First-principles data

Compound & Symmetry & Case & Functional & Remark & Result \\
\hline
ordered Hf0.5Zr0.5O2 & No. 2 & Mn-for-Hf substitution (Mn_Hf), an ordered alloy & hybrid DFT (HSE06) & this method missed its lab check on levels & ZPL for capture of a valence-band hole (initial charge state -2) 2.80 eV; relaxation energy for hole capture in charge state -2 1.37 eV; average phonon energy ⟨ħω⟩ for hole trapping at a defect of charge -2 58 meV; Huang–Rhys factor (lower bound) for hole capture in the -2 charge state 23.8; classical NMP hole-capture barrier (initial charge state -2) 0.37 eV; luminescence band maximum for radiative capture of a hole by the defect with charge -2 1.43 eV \\
ordered inverse spinel dizinc stannate & No. 91 & W-for-Sn substitution (W_Sn) & r2SCAN with HSE06 band edges + a polaron self-interaction correction & - & ZPL for capture of a valence-band hole (initial charge state +1) 2.27 eV; relaxation energy for hole capture in charge state +1 0.80 eV; average phonon energy ⟨ħω⟩ for hole trapping at a defect of charge +1 69 meV; Huang–Rhys factor (lower bound) for hole capture in the +1 charge state 11.4; classical NMP hole-capture barrier (initial charge state +1) 0.69 eV; full width at half maximum of the emission band at room temperature for hole capture at charge +1 0.59 eV \\
ordered AlSb0.75As0.25 & No. 215 & H interstitial (H_i), an ordered alloy & r2SCAN+rVV10 with HSE06 band edges & a lower state may be missing & ZPL for capture of a valence-band hole (initial charge state 0) 1.08 eV \\
ordered Mg0.5Zn0.5Se & No. 115 & Ta-for-Zn substitution (Ta_Zn), an ordered alloy & DD-RSH-CAM & - & ZPL energy for electron capture by the +2 charge state 2.29 eV; reorganisation energy λ for electron capture by a centre of charge +2 0.43 eV; avg. phonon energy (e⁻ capture at q = +2) 31 meV; Huang–Rhys factor S (lower bound, electron capture, q = +2) 14.1; classical barrier for nonradiative electron capture in the +2 charge state 1.99 eV; E_em (radiative e⁻ capture, initial charge +2) 1.86 eV \\
ordered Mg0.25Zn0.75Se & No. 215 & Ba-for-Zn substitution (Ba_Zn), an ordered alloy & DD-RSH-CAM & - & ZPL energy for electron capture by the +1 charge state 3.03 eV; reorganisation energy λ for electron capture by a centre of charge +1 0.31 eV; avg. phonon energy (e⁻ capture at q = +1) 18 meV; classical barrier for nonradiative electron capture in the +1 charge state 6.07 eV; E_em (radiative e⁻ capture, initial charge +1) 2.73 eV; spectral width of the emission at room temperature (e⁻ capture, initial q = +1) 0.30 eV \\
zincblende boron monophosphide & No. 216 & K-for-B substitution (K_B) & r2SCAN with HSE06 band edges & not converged with the cell's size & ZPL energy for electron capture by the +1 charge state 1.13 eV \\
cadmium(II) telluride & - & As-for-Cd substitution (As_Cd) & DD-RSH-CAM & a lower state may be missing & ZPL for capture of a valence-band hole (initial charge state 0) 1.43 eV; relaxation energy for hole capture in charge state 0 0.80 eV; average phonon energy ⟨ħω⟩ for hole trapping at a defect of charge 0 11 meV; Huang–Rhys factor (lower bound) for hole capture in the 0 charge state 70.6; classical NMP hole-capture barrier (initial charge state 0) 0.12 eV; luminescence band maximum for radiative capture of a hole by the defect with charge 0 0.63 eV \\
ordered In0.25Al0.75As & No. 215 & Ni-for-In substitution (Ni_In), an ordered alloy & r2SCAN with HSE06 band edges & this method missed its lab check on levels & ZPL energy for electron capture by the 0 charge state 1.32 eV; reorganisation energy λ for electron capture by a centre of charge 0 0.18 eV; avg. phonon energy (e⁻ capture at q = 0) 30 meV; Huang–Rhys factor S (lower bound, electron capture, q = 0) 5.9; classical barrier for nonradiative electron capture in the 0 charge state 1.82 eV; spectral width of the emission at room temperature (e⁻ capture, initial q = 0) 0.24 eV \\
luzonite Ga0.75Al0.25As & No. 215 & Ni-for-Ga substitution (Ni_Ga), an ordered alloy & hybrid DFT (HSE06) & a charge may not be stable; this method missed its lab check on levels & ZPL for capture of a valence-band hole (initial charge state -2) 1.45 eV; relaxation energy for hole capture in charge state -2 0.17 eV; average phonon energy ⟨ħω⟩ for hole trapping at a defect of charge -2 21 meV; Huang–Rhys factor (lower bound) for hole capture in the -2 charge state 8.1; classical NMP hole-capture barrier (initial charge state -2) 2.37 eV; luminescence band maximum for radiative capture of a hole by the defect with charge -2 1.27 eV \\
silicon carbodiimide nitride & No. 41 & Au-for-Si substitution (Au_Si) & DD-RSH-CAM & - & ZPL energy for electron capture by the -1 charge state 4.08 eV; reorganisation energy λ for electron capture by a centre of charge -1 0.78 eV; avg. phonon energy (e⁻ capture at q = -1) 104 meV; classical barrier for nonradiative electron capture in the -1 charge state 3.46 eV; E_em (radiative e⁻ capture, initial charge -1) 3.29 eV; spectral width of the emission at room temperature (e⁻ capture, initial q = -1) 0.68 eV \\
Mg3CdTe4 & P-43m & Mo on Mg's site, an ordered alloy & hybrid DFT (HSE06) & - & ZPL energy for electron capture by the +1 charge state 1.53 eV; reorganisation energy λ for electron capture by a centre of charge +1 0.37 eV; avg. phonon energy (e⁻ capture at q = +1) 20 meV; Huang–Rhys factor S (lower bound, electron capture, q = +1) 18.8; classical barrier for nonradiative electron capture in the +1 charge state 0.91 eV; E_em (radiative e⁻ capture, initial charge +1) 1.16 eV \\
cubic strontium titanium oxide & No. 221 & vanadium-for-Ti substitution & DD-RSH-CAM & a charge may not be stable; this method missed its lab check on levels & ZPL for capture of a valence-band hole (initial charge state -1) 2.43 eV; relaxation energy for hole capture in charge state -1 1.17 eV; average phonon energy ⟨ħω⟩ for hole trapping at a defect of charge -1 89 meV; Huang–Rhys factor (lower bound) for hole capture in the -1 charge state 13.2; classical NMP hole-capture barrier (initial charge state -1) 0.34 eV; luminescence band maximum for radiative capture of a hole by the defect with charge -1 1.26 eV \\